{"compound": "orthorhombic GeS", "system": "sheet, 3-layer-thick film", "method": "rev-vdW-DF2", "cleavage energy [J/m²]": 0.54}
{"compound": "α-SnSe", "system": "sheet, 3-layer-thick film", "method": "rVV10", "cleavage energy [J/m²]": 0.53}
{"compound": "SnBiSbTe₄", "space_group": "#160", "system": "sheet, 1L", "method": "rev-vdW-DF2", "cleavage energy [J/m²]": 0.36}
{"compound": "ZrS2", "space_group": "P63mc", "system": "sheet, 3 layers", "method": "LDA", "cleavage energy [J/m²]": 0.25}
{"compound": "MnZnPCl", "space_group": "#160", "system": "sheet, 3-layer-thick film", "method": "MACE-MPA-0+D3(BJ) (machine-learned potential)", "remark": "not the ground state", "cleavage energy [J/m²]": 0.26}
{"compound": "PbBr2", "space_group": "Pnma", "system": "sheet, 1 layer", "method": "rev-vdW-DF2", "cleavage energy [J/m²]": 0.16}
{"compound": "SnGeSe₂", "space_group": "#11", "system": "sheet, 2-layer-thick film", "method": "rev-vdW-DF2", "remark": "doubtful", "cleavage energy [J/m²]": 0.43}
{"compound": "InTeI", "space_group": "#14", "system": "sheet, 2-layer-thick film", "method": "PET-OMAD-S+D3(BJ) (machine-learned potential)", "cleavage energy [J/m²]": 0.42}
{"compound": "AsP", "space_group": "C2", "system": "sheet, 2 layers", "method": "PBE+D3(BJ)", "cleavage energy [J/m²]": 0.67}
{"compound": "BiSbTe₃", "space_group": "#10", "system": "sheet, 2-layer-thick film", "method": "PET-MAD-S 1.6+D3(BJ) (machine-learned potential)", "cleavage energy [J/m²]": 0.33}
{"compound": "Ge₂P₂Te", "space_group": "#164", "system": "sheet, 2-layer-thick film", "method": "PBE+D3(BJ)", "remark": "doubtful", "cleavage energy [J/m²]": 0.62}
{"compound": "InGaO₂", "space_group": "#160", "system": "sheet, 4-layer-thick film", "method": "PBE+D3(BJ)", "cleavage energy [J/m²]": 0.49}